DFT results

MgPtPdGe(110) surface (space group F-43m), film 4.4 angstroms in thickness | PET-OMAD-S (machine-learned potential) | surface energy σ: 0.74 J m-2
CdSn4Se5(100) surface (space group I4/m), film 14.0 angstroms in thickness | DFT-r2SCAN | surface energy σ: 0.28 J m-2
RaAs2O6(11-20) surface (space group P-31m), film 9.9 angstroms in thickness | PET-MAD-S 1.6 (machine-learned potential) | surface energy σ: 0.72 J m-2
TaPt8 (space group I4/mmm), (110) surface, 5.9 Å film | DFT-HSE06 (remark: doubtful: it includes the strain energy of another functional's geometry) | surface energy σ: 1.83 J m-2
PdAs2O6 (space group P-31m), (11-20) surface, 4.9 Å film | DFT-PBEsol (remark: doubtful: the reference from which the result counts may be unsound) | surface energy σ: 0.47 J m-2
ZnCN2(110) surface (space group I-42d), film 9.3 angstroms in thickness | DFT-HSE06 | surface energy σ: 0.34 J m-2
Mg5Pt2(001) surface (space group C2/c), film 3.7 angstroms in thickness | DFT-PBEsol | surface energy σ: 1.11 J m-2
FeIr2Pd (space group R-3m), (11-20) surface, 6.7 Å film | DFT-HSE06 (remark: doubtful: it includes the strain energy of another functional's geometry) | surface energy σ: 2.39 J m-2
Au5In(110) surface (space group P2/m), film 11.4 angstroms in thickness | r2SCAN+D3(BJ)+SOC (remark: doubtful: it includes the strain energy of another functional's geometry) | surface energy σ: 1.08 J m-2
Ga5P2AsSb2 (space group Imm2), (100) surface, 8.1 Å film | DFT-PBEsol | surface energy σ: 0.63 J m-2
SrAg2GaSn(010) surface (space group Imm2), film 6.7 angstroms in thickness | BLYP (remark: doubtful: it includes the strain energy of another functional's geometry) | surface energy σ: 0.49 J m-2
CuBiSF2(110) surface (space group Cmcm), film 3.7 angstroms in thickness | r2SCAN+SOC (remark: doubtful: it includes the strain energy of another functional's geometry) | surface energy σ: 0.19 J m-2